Na3NiO3 in P-1, no. 2 / r²SCAN / G-modulus: 28 GPa / modulus of elasticity: 72 GPa